SevenNet-0 (machine-learned potential) run on Zr4H3F (I-42m) finished: volume = 13.7 Å³/atom
BLYP run on Ga4NP2Sb (P3m1), (11-20) surface, 9.5 Å film finished: electron affinity = 3.57 eV
DFT (LDA) run on Y2Si2O7 (P43212) finished: hole mass (harmonic mean over directions) = 3.232 m_e
DFT (LDA) run on TaGeSb, film, in (100) orientation,, slab thickness of about 7 Å, indexed in the ordered cell, Ta atoms nearest the surface replaced with V finished: net magnetic moment = 0.23 μB/atom
hybrid DFT (HSE06) run on Sc2TiGa9 (P4/mmm), neutral titanium on the gallium site (TiGa) (site 3 of 4), 24-atom supercell, elemental reference states (remark: doubtful: it includes the strain energy of another functional's geometry) finished: formation energy = 0.39 eV
DFT (r2SCAN) run on La2Pd5Pt3Al6 (Pm) finished: reflectance at 589 nm = 60.34 %, refractive index at 589 nm = 1.776, extinction coefficient at 589 nm = 3.195, extinction coefficient at 193 nm = 1.574
DFT (LDA) run on Ag2Cu3In (Cm) finished: calculated band gap = 0.00 eV
hybrid DFT (HSE06) run on Na4AgI5 (R-3m), neutral iodine monovacancy (VI) (site 1 of 3), simulation box of 30 atoms finished: calculated widest gap near the Fermi level = 2.398 eV, calculated gap between filled and empty levels = 0.355 eV, net spin moment of the cell = 1 μB, largest spin moment on one atom = 0.022 μB
r²SCAN+rVV10 run on Ir2Si (Pnma), nickel atom occupying a silicon lattice site (NiSi), on 1 of 8 sublattice sites finished: density of states within about 0.4 eV of the Fermi level = 0.551 states/eV per atom
DFT (r2SCAN) run on Au6In3Sb2 (P21/c) finished: shortest distance between two atoms = 2.725 Å
B3LYP run on Ca3V2O8 (C2/m), iridium atom occupying a calcium lattice site (Ir_Ca) (site 1 of 2), on 1 of 12 sublattice sites (remark: doubtful: the cell's symmetry or starting geometry may have kept it from a lower structure) finished: calculated widest gap near the Fermi level = 2.797 eV, calculated gap between filled and empty levels = 2.797 eV; vs experimental value: undoped Ca3V2O8 (R3c): optical gap = 3.5 eV (fundamental absorption boundary, optical absorption)
optB88-vdW run on MgPt2Al (I4/mmm), neutral aluminum monovacancy (VAl), simulation box of 32 atoms finished: density of states within about 0.4 eV of the Fermi level = 0.235 states/eV per atom
HSE12s run on BaSr2Ga2Si2(100) surface (Immm), film 10.4 angstroms in thickness finished: density of states within about 0.2 eV of the Fermi level = 0.631 states/eV per atom
DFT-PBEsol run on Ti4InSnC2 (P-6m2) finished: bulk modulus = 143 GPa
HISS run on PdNi2Sn4 (R-3m), (0001) surface, 8.9 Å film finished: density of states within about 0.2 eV of the Fermi level = 0.412 states/eV per atom
MACE-MPA-0 (machine-learned potential) run on BaSr2RuSb2O6 (P3m1) finished: highest zone-centre vibration of the computed cell = 463.5 cm⁻¹
rVV10 run on Ti2SiAsTe2 (P-4m2), nanosheet, 2 layers thick finished: density of states within about 0.2 eV of the Fermi level = 0.367 states/eV per atom
DFT-PBEsol run on BaPb3V2O8 (Amm2) finished: volume = 13.6 Å³/atom
DFT (r2SCAN) run on YbAl2Ge2(0001) surface (P-3m1), film 20.2 angstroms in thickness finished: surface energy = 0.91 J/m2
PET-OMat-S+D3(BJ) (machine-learned potential) run on AlGa2Se3 (P-1) finished: bulk modulus = 27 GPa
PET-MAD-S 1.6 (machine-learned potential) run on HfZrCu3 (Cmcm) finished: bulk modulus = 119 GPa
vdW-DF-cx run on CaLaPd4Ga2, (11-20) film, about 9 Å thick finished: work function = 3.31 eV
DFT-PBEsol run on Sc2SbTe (R-3m) finished: lowest optical phonon at the zone centre (negative if imaginary) = 119.9 cm⁻¹
MACE-MPA-0 (machine-learned potential) run on Mn3FeB4 (Pc) finished: transverse speed of sound in a polycrystal = 5.358 km/s, elastic Debye temperature = 886.2 K
MACE-MPA-0 (machine-learned potential) run on MgCdZn2O4 (I-4m2), (100) surface, 6.6 Å film finished: surface energy = 0.51 J/m2
DFT-PBEsol run on Na5H4F (C2/m), (110) surface, 9.5 Å film finished: ionization energy = 4.09 eV
r²SCAN+D3(BJ)+SOC run on ordered Mg0.125Cd0.5Zn0.375S (Pm), mercury atom occupying a cadmium lattice site (HgCd) (site 3 of 4), on 1 of 8 sublattice sites (remark: doubtful: it includes the strain energy of another functional's geometry) finished: substitution energy = 1.14 eV
optPBE-vdW run on MoFe4 (I4/m) (remark: doubtful: it includes the strain energy of another functional's geometry) finished: formation energy = 0.03 eV/atom
DFT-PBEsol run on ordered Ga0.25Al0.75P0.5As0.5 (Amm2) finished: transverse speed of sound in a polycrystal = 3.538 km/s, elastic Debye temperature = 421.0 K
DFT-PBEsol run on NpBr3(0001) surface (P63/m), film 4.4 angstroms in thickness finished: surface energy = 0.11 J/m2
MACE-MPA-0 (machine-learned potential) run on MnAu4Ag(110) surface (P4/mmm), film 9.5 angstroms in thickness (remark: not the ground state) finished: surface energy = 0.70 J/m2
HSE06+D3(BJ) run on HSbS2 (P-1), neutral Sb interstitial, 32-atom cell finished: calculated widest gap near the Fermi level = 0.997 eV, calculated gap between filled and empty levels = 0.000 eV